Simulation summary

Mo$_{3}$Si (No. 223), carbon trapped by the silicon vacancy, C in 6-fold Mo coordination by RPBE on rescaled r2SCAN geometries (remark: not checked against measurements) -> binding energy of interstitial C to the vacancy (positive if they attract, without zero-point energy) 2.43 eV, binding energy of interstitial C to the vacancy (positive if they attract, with zero-point energy from r2SCAN) 2.49 eV